Simulation summary

| Compound | Symmetry | System | Functional | Result |
|---|---|---|---|---|
| SeTe<sub>2</sub>Zn<sub>3</sub> | Cc | - | phonons at Γ and the response to a field (r2SCAN+rVV10) | total (electronic + ionic) dielectric constant passed to AMSET 10.1; effective polar optical phonon energy 27 meV |
| NaLiC12 | Pmmm | spin-orbit: if heavy | r2SCAN | Allen–Dynes logarithmic average frequency 90.6 meV; clean-limit London penetration depth (r2SCAN, with any spin-orbit correction) 43 nm; clean-limit coherence length (r2SCAN, with any SOC correction) 437 nm; r2SCAN Fermi-surface spread of the superconducting gap Δ<sub>k</sub>, including any spin-orbit correction 9 %; product λ⟨ω²⟩ of EPC constant and mean square phonon frequency in r2SCAN, with any SOC correction 7603 meV² |
| Be<sub>4</sub>CuO<sub>5</sub> | P-4m2 | - | HSE06, on the structure from r2SCAN+U | ion-clamped dielectric constant 3.45 |
| Ba<sub>4</sub>CdO<sub>12</sub>Sb<sub>3</sub> | Im-3m | - | PBEsol | G 73 GPa; elastic modulus 186 GPa |
| Mo<sub>2</sub>S<sub>2</sub>Se<sub>4</sub>Si | P-3m1 | temperature: 300 | HSE06+D3 | lattice part of the thermal conductivity parallel to c at 300 K (Boltzmann transport theory, HSE06 hybrid DFT) 1.60 W m⁻¹ K⁻¹ |
| Mg3BiSb5 | I212121 | - | r2SCAN+rVV10 | volume per atom 31.0 Å³/atom |
| IrPTe | P2<sub>1</sub>3 | temperature: 300 | r2SCAN | LTC in the direction of easiest heat flow at 300 K from the phonon Boltzmann equation at the r2SCAN level 36.31 W m⁻¹ K⁻¹; isotopically pure average lattice thermal conductivity at 300 K (r2SCAN, BTE) 39.07 W m⁻¹ K⁻¹; τ<sub>4ph</sub>⁻¹/τ<sub>tot</sub>⁻¹ for heat-carrying modes (r2SCAN-BTE, T = 300 K) 4.4 %; phonon mean free path at 50% cumulative lattice thermal conductivity at 300 K (BTE, r2SCAN) 166.5 nm; r2SCAN-BTE κ<sub>l</sub> ∥ a at 300 K 36.31 W m⁻¹ K⁻¹; component of the lattice thermal conductivity tensor along b at 300 K (DFT-r2SCAN, BTE) 36.31 W m⁻¹ K⁻¹ |
| Be<sub>4</sub>Ni<sub>5</sub>Si<sub>2</sub> | P-3m1 | - | r2SCAN | G 83 GPa; elastic modulus 218 GPa |